DFT results

| formula | space group | functional | result | measured |
|---|---|---|---|---|
| CsNO<sub>2</sub> | Amm2, #38 | vdW-DF3-opt2 | lowest optical-branch frequency at the BZ center (negative for an imaginary mode) 67.84 cm^-1 | - |
| face-centered tetragonal In | - | r²SCAN | electrical resistivity at 300 K 11 μΩ·cm | resistivity = 8.77 μΩ cm (295 K) |